Simulation summary

WGe2 (I4/mmm), (001) surface, 16.4 Å film by PET-OMat-S (machine-learned potential) => surface energy per unit area 1.30 J m-2
Li3Cl2I (I4/mmm), (110) surface, 13.7 Å film by DFT-LDA (remark: doubtful: it includes the strain energy of another functional's geometry) => surface energy per unit area 0.11 J m-2